| Crystal | Space group | Theory | Shear modulus G [GPa] | Young's modulus [GPa] |
|---|---|---|---|---|
| GeSi₃₁ | I4̄3m, #217 | r2SCAN meta-GGA | 68 | 166 |
| RhCu₂₆ | Fm3̄m, #225 | r2SCAN meta-GGA | 53 | 143 |